Simulation summary

At the r2SCAN meta-GGA level, SrLaIn (P63/mmc) shows a mean atomic volume of 34.7 Å³/atom. At the r²SCAN, against HSE06's band edges level, an interstitial cobalt atom in O24 Ti7 Zr5 (Pc, #7) shows a min(E_T − E_V, E_C − E_T) for the deepest defect level of 2.06 eV. According to r²SCAN+rVV10, I8 Mo3 (P-3m1, #164) has a bulk elastic modulus of 22 GPa. According to r²SCAN+rVV10, the (10-14) surface of TiMoC2 (R-3m) has a surface energy per unit area of 1.76 J/m^2. According to DFT (PBEsol), Sc5 Si4 (Pnma, #62) has a net spin moment of 0.00 Bohr magnetons per atom. According to r²SCANh, Ba8 Hf1 O48 Pt7 Te8 (P312, #149) has a calculated VBM–CBM gap of 3.61 eV. At the r2SCAN meta-GGA level, the (001) face of tetragonal pentatungsten trisilicide shows a surface energy per unit area of 2.44 J/m^2. According to r2SCAN meta-GGA, Nb1 O6 Sn1 Ta1 (Cc, #9) has a G-modulus of 64 GPa and an E of 163 GPa. According to r²SCAN+U, La11 O26 V4 (P-1, #2) has a formation energy per atom of -3.46 eV atom⁻¹. At the r2SCAN meta-GGA level, the (0001) face of Ta2AlC MAX phase (remark: on the Ta side of (0001), with the saddle 0.34 eV below the gas) shows a r2SCAN activation energy for NH3 dissociation from the gas phase of 0.00 eV. According to r²SCAN+rVV10, Pb3 S4 Sr1 (R-3m, #166) has a hydrogenic donor ionization energy E_D of 1.2 meV, an effective donor Bohr radius a_D of 98.5 Å and a total (electronic + ionic) dielectric constant ε_0 for screening of a point charge of 61.7. According to r2SCAN meta-GGA, the (10-11) face of As1 Pt1 (P6_3/mmc, #194) has a surface energy per unit area of 0.55 J/m^2.